Calculated properties

Crystal	Case	Theory	Remark	Work function [eV]
GeInSbTe4	sheet	DFT (LDA)	doubtful	5.2
C	sheet, +1.5% biaxial strain in its plane	rSCAN	doubtful	4.5
NbSeTe	sheet	DFT-r2SCAN	doubtful	5.4
ZrSnSe4	sheet	DFT-PBEsol	-	5.8
AuC12	sheet	DFT-PBEsol	doubtful	4.6
Ge2S2TeSe	sheet	DFT-r2SCAN	doubtful	4.8
SnNbS2Se2	sheet	DFT (LDA)	doubtful	5.5
In2SSeTe	sheet	DFT-PBEsol	doubtful	5.5
MoWTe4	sheet, +1% biaxial strain in its plane	PBEsol+SOC	-	4.5
SnTaS3Se	sheet, -1% biaxial strain in its plane	DFT-PBEsol	-	5.3
SnZrS2Se2	sheet	DFT-PBEsol	doubtful	6.1
WSe2 (tungsten diselenide)	sheet	DFT-PBE	-	4.9
NbCrSe4	sheet	PW91	-	5.3
SnGeTe4	sheet	DFT (LDA)	-	5.3
ZrTe5	sheet	DFT-r2SCAN	-	4.5
VMoS4	sheet, +0.8% uniaxial strain in its plane, at right angles to a shortest lattice vector	PW91	-	5.9
ReMoS3Se	sheet, +1.5% uniaxial strain along a shortest lattice vector	DFT (LDA)	doubtful	4.5
RuBr3 (ruthenium(III) bromide)	sheet	DFT-r2SCAN	-	5.7
WReS4	sheet, +1% uniaxial strain along a shortest lattice vector	DFT-r2SCAN	-	4.2
MnCrS2Br2	sheet, on the lattice of CoCrS2Br2	DFT-r2SCAN	doubtful	5.3
NbTaZr2S4Se4	sheet, +0.75% biaxial strain in its plane	DFT-PBEsol	doubtful	5.3
CuSnO2	sheet, -0.8% uniaxial strain in its plane, at right angles to a shortest lattice vector	optB86b-vdW	doubtful	5.4
HfSeTe	sheet	revPBE	doubtful	4.5
WPI	sheet, -3% biaxial strain in its plane	DFT-r2SCAN	doubtful	2.9